Calculated properties

## RbSiH2 (C2), -1% equibiaxial strain in (100)
GGA-PBEsol results
energy difference ΔE with respect to the unstrained lattice: 0.280 meV atom⁻¹
mean in-plane stress (negative in compression): -0.197 GPa

## HfAg2LiNaS4 (P-42m), +2% biaxial strain in (001), no Poisson relaxation
PET-OMat-S (machine-learned potential) results
energy difference ΔE with respect to the unstrained lattice: 4.480 meV atom⁻¹
mean in-plane stress (negative in compression): 1.370 GPa

## K4ZnSb2 (R-3m), +2% biaxial strain in the (10-10) plane
rev-vdW-DF2+U results
energy difference ΔE with respect to the unstrained lattice: 3.094 meV atom⁻¹
mean in-plane stress (negative in compression): 0.578 GPa

## TlCs4I4Cl (I4), under uniaxial strain of -1.6% in the [100] direction
PET-OMAD-S (machine-learned potential) results
energy difference ΔE with respect to the unstrained lattice: 0.571 meV atom⁻¹
uniaxial tensile stress (negative in compression): -0.232 GPa

## ZnCd5SSe5 (R3), -0.5% equibiaxial strain in (0001)
r²SCAN results
energy difference ΔE with respect to the unstrained lattice: 0.384 meV atom⁻¹
mean in-plane stress (negative in compression): -0.458 GPa

## Mg4STe3 (Cm), +1% equibiaxial strain in (001)
GGA-PBEsol results
energy difference ΔE with respect to the unstrained lattice: 0.851 meV atom⁻¹
mean in-plane stress (negative in compression): 0.448 GPa

## CoCeGe3 (I4mm), under uniaxial strain of +1% in the [100] direction
r²SCAN results
energy difference ΔE with respect to the unstrained lattice: 0.888 meV atom⁻¹
uniaxial tensile stress (negative in compression): 1.556 GPa

## galena (PbS) (Fm-3m), +2% biaxial strain in (111), no Poisson relaxation
WC results
energy difference ΔE with respect to the unstrained lattice: 8.363 meV atom⁻¹
mean in-plane stress (negative in compression): 2.460 GPa

## hexagonal GeO2, under uniaxial strain of +1.6% in the [1-100] direction
rigid-ion Morse (force field) results
energy difference ΔE with respect to the unstrained lattice: 0.584 meV atom⁻¹
uniaxial tensile stress (negative in compression): 0.737 GPa

## Sc2Ag2S3Se (C2), +2% biaxial strain in (001), no Poisson relaxation
r²SCAN results
energy difference ΔE with respect to the unstrained lattice: 7.278 meV atom⁻¹
mean in-plane stress (negative in compression): 2.242 GPa

## rock-salt KF, +1.6% equibiaxial strain in (111)
GGA-PBEsol results
energy difference ΔE with respect to the unstrained lattice: 1.140 meV atom⁻¹
mean in-plane stress (negative in compression): 0.808 GPa

## In5As2Sb3 (Imm2), -1.5% equibiaxial strain in (001)
PET-OMat-S (machine-learned potential) results
energy difference ΔE with respect to the unstrained lattice: 2.546 meV atom⁻¹
mean in-plane stress (negative in compression): -0.839 GPa